Calculated properties

CaPt₄O₈ (space group R3̄m, #166) was studied in PET-OMat-S (machine-learned potential), where its elastic constant C11 equals -11.47 GPa, its elastic constant C12 equals 287.2 GPa, its elastic constant C13 equals 48.86 GPa, its elastic constant C33 equals 66.38 GPa and its elastic constant C44 equals -71.39 GPa.

Within SevenNet-l3i5 (machine-learned potential), AuCd4 (space group I4/m) (remark: doubtful: the cell is unstable against strain in DFT) is found to have an elastic constant C11 of 71.95 GPa, an elastic constant C12 of 61.06 GPa, an elastic constant C13 of 56.26 GPa, an elastic constant C33 of 72.15 GPa and an elastic constant C44 of -2.08 GPa.

Within PET-OMat-S (machine-learned potential), HfCr3C2N2 (space group R-3m) (remark: not the ground state) is found to have an elastic constant C11 of 363.2 GPa, an elastic constant C12 of 139.2 GPa, an elastic constant C13 of 117.5 GPa, an elastic constant C33 of 340.9 GPa and an elastic constant C44 of -43.74 GPa.

Within DFT (PBEsol), ScAlO3 (space group R-3c) (remark: doubtful: the cell is unstable against strain in DFT) is found to have an elastic constant C11 of 2.05 GPa, an elastic constant C12 of 602.8 GPa, an elastic constant C13 of 94.06 GPa, an elastic constant C33 of 321.2 GPa and an elastic constant C44 of 104.3 GPa.

Within PET-MAD-S 1.6 (machine-learned potential), Tl4SnSe8 (space group R3m) is found to have an elastic constant C11 of 54.74 GPa, an elastic constant C12 of 32.19 GPa, an elastic constant C13 of 26.18 GPa, an elastic constant C33 of 67.49 GPa and an elastic constant C44 of -0.70 GPa.

Within MACE-MPA-0 (machine-learned potential), HfAuB₄ (space group P6/mmm, #191) (remark: doubtful: the cell is unstable against strain in DFT) is found to have an elastic constant C11 of 399.7 GPa, an elastic constant C12 of 129.3 GPa, an elastic constant C13 of 130.1 GPa, an elastic constant C33 of 298.1 GPa and an elastic constant C44 of -117.5 GPa.

NbSTe (space group F-43m) was studied in HSE06 hybrid DFT (remark: doubtful: the cell is unstable against strain in DFT), where its elastic constant C11 equals -19.61 GPa, its elastic constant C12 equals 78.07 GPa and its elastic constant C44 equals -67.60 GPa.

body-centered tetragonal Sn (space group I4/mmm, #139) was studied in PET-OMat-S (machine-learned potential), where its elastic constant C11 equals 52.20 GPa, its elastic constant C12 equals 57.70 GPa, its elastic constant C13 equals 34.93 GPa, its elastic constant C33 equals 57.15 GPa and its elastic constant C44 equals 6.18 GPa.

TiSi (space group Pm-3m) was studied in r2SCAN meta-GGA (remark: doubtful: the cell is unstable against strain in DFT), where its elastic constant C11 equals -124.4 GPa, its elastic constant C12 equals 259.6 GPa and its elastic constant C44 equals -207.2 GPa.

Within SevenNet-0 (machine-learned potential), ZrFePb₂O₆ (space group Fm3̄m, #225) is found to have an elastic constant C11 of 75.80 GPa, an elastic constant C12 of 125.4 GPa and an elastic constant C44 of 42.73 GPa.

Rb3AsS4 (space group I-43m) was studied in PET-MAD-S 1.6 (machine-learned potential), where its elastic constant C11 equals 38.35 GPa, its elastic constant C12 equals 5.73 GPa and its elastic constant C44 equals -4.09 GPa.

Within HSEsol, NiIn₄ (space group Im3̄m, #229) is found to have an elastic constant C11 of 139.0 GPa, an elastic constant C12 of 38.75 GPa and an elastic constant C44 of 12.00 GPa.

Ni2AgCu2In (space group P-6m2) was studied in SevenNet-l3i5 (machine-learned potential), where its elastic constant C11 equals 93.36 GPa, its elastic constant C12 equals 194.8 GPa, its elastic constant C13 equals 54.96 GPa, its elastic constant C33 equals 239.6 GPa and its elastic constant C44 equals 12.41 GPa.

Pt₄S (space group P4̄2₁c, #114) was studied in DFT (PBEsol) (remark: doubtful: the cell is unstable against strain in DFT), where its elastic constant C11 equals -27.22 GPa, its elastic constant C12 equals 514.5 GPa, its elastic constant C13 equals 215.7 GPa, its elastic constant C33 equals 244.4 GPa and its elastic constant C44 equals 19.20 GPa.

Within PET-OMat-S (machine-learned potential), BaSrRhSi (space group R3m) is found to have an elastic constant C11 of 53.48 GPa, an elastic constant C12 of 30.18 GPa, an elastic constant C13 of 0.27 GPa, an elastic constant C33 of -0.10 GPa and an elastic constant C44 of -0.13 GPa.

WPtCu (space group I4mm, #107) was studied in PET-OMat-S (machine-learned potential), where its elastic constant C11 equals 200.0 GPa, its elastic constant C12 equals 291.0 GPa, its elastic constant C13 equals 220.6 GPa, its elastic constant C33 equals 362.8 GPa and its elastic constant C44 equals 122.0 GPa.

Within HSE06 hybrid DFT, CoAl₂ (space group I4/mmm, #139) (remark: doubtful: differences from other cells or methods may come from unequal k-meshes, smearings or other settings) is found to have an elastic constant C11 of 137.6 GPa, an elastic constant C12 of 225.1 GPa, an elastic constant C13 of 121.1 GPa, an elastic constant C33 of 222.1 GPa and an elastic constant C44 of 156.8 GPa.

LaNbS₄ (space group I4₁/a, #88) (same cell size and shape as LaVS₄) was studied in DFT (PBEsol), where its elastic constant C11 equals 104.2 GPa, its elastic constant C12 equals 69.96 GPa, its elastic constant C13 equals 58.33 GPa, its elastic constant C33 equals 84.95 GPa and its elastic constant C44 equals 4.21 GPa.

Within AM05, Ba2TlSbO6 (space group R-3) (remark: doubtful: the cell is unstable against strain in DFT) is found to have an elastic constant C11 of 153.1 GPa, an elastic constant C12 of 130.2 GPa, an elastic constant C13 of 78.98 GPa, an elastic constant C33 of 195.0 GPa and an elastic constant C44 of 22.63 GPa.

Within r2SCAN meta-GGA, Ru₅Mo₃ (space group P4/mmm, #123) (remark: doubtful: the cell is unstable against strain in DFT) is found to have an elastic constant C11 of 287.6 GPa, an elastic constant C12 of 359.1 GPa, an elastic constant C13 of 207.8 GPa, an elastic constant C33 of 339.5 GPa and an elastic constant C44 of 107.5 GPa.

Within PET-MAD-S 1.6 (machine-learned potential), Mo (space group Fm3̄m, #225) (remark: doubtful: the cell is unstable against strain in DFT) is found to have an elastic constant C11 of 76.72 GPa, an elastic constant C12 of 206.1 GPa and an elastic constant C44 of -39.91 GPa.

Within PET-OMAD-S+D3(BJ) (machine-learned potential), ordered NaIn₀.₅Al₀.₅Se₂ (space group I4̄, #82) (remark: doubtful: it relaxed to a cell whose proportions differ from the given one's by over 8%) is found to have an elastic constant C11 of 74.40 GPa, an elastic constant C12 of 34.81 GPa, an elastic constant C13 of 15.41 GPa, an elastic constant C33 of 34.69 GPa and an elastic constant C44 of 16.23 GPa.

Within PET-OMat-S (machine-learned potential), SiTe₂ (space group Pa3̄, #205) is found to have an elastic constant C11 of 34.06 GPa, an elastic constant C12 of 40.22 GPa and an elastic constant C44 of 11.89 GPa.

NbSe (space group P4/nmm, #129) was studied in SevenNet-0 (machine-learned potential) (remark: doubtful: it relaxed to a cell whose proportions differ from the given one's by over 8%), where its elastic constant C11 equals 124.3 GPa, its elastic constant C12 equals 42.62 GPa, its elastic constant C13 equals -6.42 GPa, its elastic constant C33 equals 10.61 GPa and its elastic constant C44 equals -6.25 GPa.